orthorhombic Ca2Sn, calcium self-interstitial, under the most favorable growth conditions for the defect by r²SCAN with HSE06 band edges (remark: further charges may be stable) -> formation energy at the VBM for charge state +2 1.71 eV, formation energy at the VBM for charge state +1 2.07 eV, formation energy at the VBM for charge state 0 2.46 eV
Bi3Al5O12 (bismuth aluminum oxide) (space group Ia-3d), missing bismuth atom, under the most favorable growth conditions for the defect by r²SCAN with HSE06 band edges (remark: further charges may be stable) -> formation energy at the VBM for charge state -2 5.52 eV, formation energy at the VBM for charge state -3 6.45 eV